DFT results

When Zn_Al defect near the interface between amorphous Al₂O₃ and the amorphous InGa₃Zn₂O₈ beneath it (at a depth of 2.0 Å in amorphous Al₂O₃ from interface 2, 4-fold coordinated by O) is calculated with HSE06 hybrid DFT (remark: one site in one model; this method missed its lab check), the isotropic O-17 hyperfine coupling of the atom with the most spin (charge state 0) is -55.8 MHz.

When one impact of a neutral 75 eV Ar atom on Si(100)-(2×1), with one Br on each dimer atom (incident along the normal, aimed at a point 0.1 Å from the highest atom, which is Br, on a line that passes 0.10 Å from Br 2.1 Å above the top and 0.70 Å from Si at the top, slab at 0 K) is calculated with r2SCAN+rVV10 on r2SCAN geometries (remark: not checked against measurements; the slab is thin for this impact; not converged with the k-mesh; one trajectory, not a mean), the lasting energy change (of the relaxed slab and whatever left it, at rest, over the untouched slab and the free projectile) is 16.55 eV.

When a C atom (bonded to H and 2 N; C-N 1.33 to 1.34 Å) of intact adsorbed 1,2,4-triazole on hydroxylated anatase TiO₂(001) slab with 4.7 terminally bound OH per nm² of surface (surface coverage 0.78 nm⁻²) is calculated with PBEsol ΔSCF on r2SCAN+rVV10 geometries (remark: not checked against measurements; the real surface's full reconstruction is left out), the core-level C 1s binding-energy shift (relative to C bonded to H and 2 N in gaseous triazole, 1.32 and 1.36 Å from its heavy neighbours) is -0.32 eV.

We ran r2SCAN-D4/SMD//B3LYP-D4 on the aqueous oxidation of the Ge-Si bond of Ge(OH)2-Si on an edge of a ten-atom cage cut from silicon and capped with H, as on a (100) face, with Si elsewhere (a cluster model of SiGe) by peracetic acid (3 further explicit waters, etchant at 1 mol/L, multistep oxidation) (remark: this method missed its lab check) and found that its Gibbs energy of the reactant complex relative to the separated reactants (25 °C) is 8.8 kJ/mol, its Gibbs energy of the first transition state relative to the separated reactants (Si-O forms, 25 °C) is 86.1 kJ/mol, its Gibbs energy of the intermediate relative to the separated reactants (with the bond whole, 25 °C) is 62.5 kJ/mol, its Gibbs energy of the second transition state relative to the separated reactants (Ge-O forms, Ge-Si breaks and O-O breaks, 25 °C) is 58.0 kJ/mol and its Gibbs energy of the product complex relative to the separated reactants (25 °C) is -416.1 kJ/mol.

We ran r2SCAN on r2SCAN+rVV10 geometries on a C atom (in C3H7AlO; bonded to 3 H and C; one of 2 alike) of the adsorbed product of the step O-H* + O-AlMe(OiPr)* → (O)2Al(OiPr)* + CH4 (earlier: AlMe2(OiPr) monomer binds at O-H and loses Me as CH4) on (0001)-oriented α-Al₂O₃ with its surface hydroxylated to 15.3 bridging OH per nm² (surface coverage 0.73 nm⁻²) (remark: the product may have lower forms) and found that its Bader charge of C (ground state) is -0.01 e.

When one CH4 molecule in a-As₂Se₃ is calculated with rev-vdW-DF2 on r2SCAN+rVV10 geometries (remark: not checked against measurements; a learned potential made the glass; in some cells one of the path's saddles is unconfirmed, so the barrier may be too low, or a lower path may be missing), the barrier to permeation (highest point of the easiest path through the glass, relative to the free gas, median over 5 cells) is 0.89 eV and the barrier to diffusion (highest point of the easiest path through the glass, relative to the lowest site, median over 5 cells) is 0.92 eV.

We ran r2SCAN meta-GGA on a Ga atom (bonded to 4 O; 3.79 Å from the defect) at an O vacancy holding one H (charge +1; as H on metal; the missing O was bonded to 1 Ga and 3 Zn; nearest metals Ga at 1.7 Å, Zn at 2.0 Å, Zn at 2.3 Å, Zn at 2.4 Å and Zn at 3.4 Å) in amorphous Ga-Zn mixed oxide with a molar Ga-to-Zn ratio of 1:5 (remark: such values missed their lab check; a learned potential made the glass) and found that its quadrupole coupling C_Q of ⁷¹Ga is 15.6 MHz and its field-gradient asymmetry η is 0.67.

When a Si_B-C_N pair in h-BN [P6₃/mmc, No. 194] (at the measured lattice, charge +1, spin 1/2, about Cs symmetry, nucleus: N with 3 B at 1.43 to 1.46 Å, 3.21 Å from the atom with the most spin, mean of 2 alike) is calculated with HSE06 hybrid DFT, the net p spin on the atom (in its PAW sphere) is 0.011 electrons.